Ga2Cu2ZrHf (space group P-6m2), P-6m2 order with 75% unlike pairs / DFT-PBEsol / DOS near E_F (about ±0.4 eV) 0.524 states/eV per atom
BiRhSe (space group P213), at 6 GPa / B3PW91 / theoretical direct gap E_g,dir 1.695 eV / median energy of optical transitions 3.334 eV
Ta3WS7Te (space group Pm) / r2SCAN+rVV10 / mean atomic volume 20.4 Å³/atom
ZnCdS2 (space group P-4m2), -0.8% biaxial strain in the (110) plane / Stillinger-Weber (force field) / mean atomic volume 22.0 Å³/atom
Pt3SiGe4 (space group Pm) / DFT-PBEsol / ΔH_f -0.30 eV per atom
Fe13Ge3 (space group Pm-3m), +3% uniaxial strain along [111] / DFT-HSE06 (remark: doubtful) / energy relative to the unstrained structure 2.990 meV/atom / longitudinal stress in uniaxial tension (+) or compression (−) 2.752 GPa
SnHf3C4 (space group Pm), on the lattice of Ge3SnC4 / DFT-r2SCAN / theoretical bandgap energy 0.00 eV
NaC9H7O7 (space group P-1), -1.5% uniaxial strain along [001], other dimensions held / DFT-r2SCAN (remark: doubtful: two programs disagree under PBEsol) / longest O bond length in the first coordination shell 1.457 Å
SnPt2Pu2 (space group P4/mbm) / HISS / magnetization M 2.07 μ_B/atom
bcc SF6, at 8 GPa / GW (G0W0 from HSE06) / theoretical direct gap E_g,dir 13.46 eV
MgGeO3 (space group P4mm), on the lattice of MgTiO3 / rev-vdW-DF2 (remark: doubtful) / directional harmonic mean hole mass ⟨1/m_h*⟩⁻¹ 1.658 m₀
Al5TaTi6 (space group Cmmm) / optPBE-vdW / ΔH_f -0.32 eV per atom
Ga3InAsP3 (space group Amm2) / DFT-r2SCAN / density 4.601 g/cm³ / ⟨d_NN⟩ 2.411 Å / length of lattice vector a 3.961 Å / length of lattice vector b 7.964 Å / cell parameter along the c axis 11.25 Å / ⟨d_NN⟩ (P site, 4-fold coordination) 2.422 Å
CuAuPtSc (space group Pmmm), on the lattice of ScPtNiCu / DFT-PBEsol / ⟨d_NN⟩ 2.651 Å / ⟨d_NN⟩ (Au site, 12-fold coordination) 2.689 Å
Ga6NiEu (space group P4/mmm) / DFT-PBEsol / elastic Debye temperature θ_D 304.0 K
Sc2VAsO8 (space group I-4), -1% uniaxial strain along [001] / DFT (LDA) (remark: doubtful) / directional harmonic mean hole mass ⟨1/m_h*⟩⁻¹ 2.510 m₀